DFT results

Q: What does r2SCAN give for Pb2 S1 Sn1 Te2 (space group No. 156) (P = 6 GPa)?
A: The softest optical mode frequency at q = 0 (negative if unstable) is 57.07 cm^-1.